Computed values

| Crystal | Space group | System | Functional | Remark | Result | expt. |
|---|---|---|---|---|---|---|
| Ta$_2$Mo$_5$ | I4/mmm, tetragonal | - | hybrid DFT (HSE06) | - | volume 16.0 Å³/atom | - |
| V$_2$MoGe$_2$ | P4/mbm, tetragonal | +2% biaxial strain in (110), no Poisson relaxation | hybrid DFT (HSE06) | - | calculated band gap 0.00 eV | - |
| HgGeSe | P3m1, trigonal | - | rSCAN | - | density of states within about 0.2 eV of the Fermi level 0.141 states/eV per atom | - |
| Li$_3$BiO$_4$ | I4/mmm, tetragonal | - | DFT (r2SCAN) | - | volume 9.9 Å³/atom | - |
| Ga$_5$P$_3$As$_2$ | C2, monoclinic | (010) plane strained biaxially by -3% | DFT (r2SCAN) | - | lattice constant a 12.00 Å; lattice constant b 5.672 Å; lattice constant c 8.488 Å; density 4.804 g/cm³; mean distance to the nearest neighbour 2.352 Å; shortest distance from P to its first shell of neighbours 2.335 Å | - |
| Ti5Co3 | P4/mmm | at 9 GPa | DFT (r2SCAN) | - | magnetic moment 0.23 μB/atom | - |
| YIr$_2$Zn$_3$ | P6/mmm, hexagonal | - | r2SCAN+rVV10 | - | calculated band gap 0.00 eV | - |
| Ta$_2$TiNb$_{12}$ | I4/m, tetragonal | -2.25% strain along [001], no Poisson relaxation | DFT (PBEsol) | - | density of states within about 0.4 eV of the Fermi level 1.370 states/eV per atom; energy relative to the unstrained cell 7.352 meV/atom; uniaxial stress, positive in tension -6.191 GPa | - |
| ZrTiSn$_2$Se$_2$ | P4mm, tetragonal | under 1 GPa pressure | N12 | - | volume 20.2 Å³/atom | - |
| Cu$_3$N | Pm$\bar{3}$m, cubic | +1.8% shear, axes [001] and [110] | hybrid DFT (HSE06) | - | calculated band gap 0.92 eV | unstrained Cu3N (anti-ReO3, Pm-3m): optical gap 1.92 eV (UV-vis absorption) |
| TlGaSTe | P3m1 | - | DFT (LDA) | - | calculated band gap 0.00 eV | - |
| Pb2Ti3O8 | C2/m | - | DFT (r2SCAN) | - | electron effective mass 1.44 m_e | - |
| SbB$_2$N$_3$ | P6$_3$/m, hexagonal | - | r2SCAN+rVV10 | doubtful | formation energy -0.20 eV/atom | - |
| Ti2SiAsTe2 | P-4m2 | - | HSE06+D3(BJ) | - | calculated band gap 0.00 eV | - |
| Ga2In2As3Sb | P3m1 | - | PET-OMat-S (machine-learned potential) | without LO-TO splitting | highest zone-center phonon 234 cm-1 | - |
| Ir$_3$CuAl$_3$ | R3m, rhombohedral | (10$\bar{1}$0) plane strained biaxially by -3.6% | DFT (r2SCAN) | - | lattice constant c 42.71 Å; density 12.72 g/cm³; mean distance to the nearest neighbour 2.517 Å; shortest distance from Al to its first shell of neighbours 2.461 Å; longest distance from Al to its first shell of neighbours 2.809 Å; strain normal to the (10-10) plane 2.627 % | - |
| AlB2-type TaB$_2$ | - | +1.2% shear, axes [0001] and [11$\bar{2}$0] | hybrid DFT (HSE06) | - | density of states within about 0.2 eV of the Fermi level 0.273 states/eV per atom; mean Fermi velocity 10.56 10⁵ m/s | - |
| TiCu$_7$ | Fm$\bar{3}$m, cubic | - | DFT (r2SCAN) | - | density of states within about 0.2 eV of the Fermi level 0.672 states/eV per atom; spin polarisation near the Fermi level 56.99 %; largest spin moment on one atom 0.730 μB | - |
| Ag$_2$SnPbTe$_4$ | Fmm2, orthorhombic | - | hybrid DFT (HSE06) | - | electron effective mass 0.70 m_e | - |
| Ir$_2$Bi$_5$O$_{12}$ | C2/m, monoclinic | - | SevenNet-0 (machine-learned potential) | - | volume 14.9 Å³/atom | - |
| Pb$_2$STe | R3m, rhombohedral | R3m ordering, 38% unlike pairs | PET-OMAD-S (machine-learned potential) | - | volume 29.4 Å³/atom | - |
| NiWSb$_2$ | P6$_3$/mmc, hexagonal | - | hybrid DFT (HSE06) | - | elastic constant C33 235.2 GPa; elastic constant C44 121.7 GPa; Poisson's ratio (Hill average) 0.287; longitudinal speed of sound in a polycrystal 4.728 km/s; transverse speed of sound in a polycrystal 2.584 km/s; elastic Debye temperature 325.1 K | - |
| MoPtGa | Cmmm | on the lattice of MoPtAl | DFT (r2SCAN) | - | density of states within about 0.2 eV of the Fermi level 0.486 states/eV per atom | - |
| Fe3CoMnNi | P4mm | +0.8% biaxial strain in the (001) plane | optB86b-vdW | - | density of states within about 0.2 eV of the Fermi level 1.388 states/eV per atom; spin polarisation near the Fermi level -23.60 %; largest spin moment on one atom 2.685 μB | - |
| C$_4$S$_6$ | P2$_1$/c, monoclinic | - | mTASK | - | calculated band gap 2.49 eV | - |
| Pt$_2$Cu$_2$Zn | R$\bar{3}$m, rhombohedral | - | HISS | - | calculated band gap 0.00 eV | - |
| GeBiSbSe$_4$ | Cm, monoclinic | - | rev-vdW-DF2 | - | volume 26.7 Å³/atom | - |
| BaLuCuS$_3$ | Cmcm, orthorhombic | - | DFT (PBEsol) | - | formation energy -1.76 eV/atom | - |
| ReV2S6 | Cm | [010] axis strained uniaxially by +0.75% | r2SCAN+rVV10 | - | calculated band gap 0.00 eV | - |
| Cs6TeSO8F2 | F-43m | -1.5% biaxial strain in the (111) plane | PET-OMAD-S (machine-learned potential) | - | volume 24.1 Å³/atom | - |
| MgInF$_5$ | C2/c, monoclinic | - | DFT (PBEsol) | - | formation energy -2.94 eV/atom | - |
| SrAg$_2$GeS$_3$Se | P2, monoclinic | - | PET-MAD-S 1.6 (machine-learned potential) | - | shear modulus (Hill average) 15.38 GPa; Young's modulus (Hill average) 40.98 GPa; highest zone-centre vibration of the computed cell 373.6 cm⁻¹; energy relative to the P1 order 1.603 meV/atom; Poisson's ratio (Hill average) 0.333; longitudinal speed of sound in a polycrystal 3.542 km/s | - |